1. rhombohedral Na8CeSi6O18 (space group R-3m): r2SCAN E(VB) − E(VB−1) 0.00 eV
2. triclinic C14H15N3O4 (space group P-1): r2SCAN+rVV10 E(VB) − E(VB−1) 0.01 eV
3. NaBa2AgO4 (space group P4/mmm): r2SCAN E(VB) − E(VB−1) 0.09 eV
4. monoclinic NaPbVO5 (space group C2/c): r2SCAN E(VB) − E(VB−1) 0.12 eV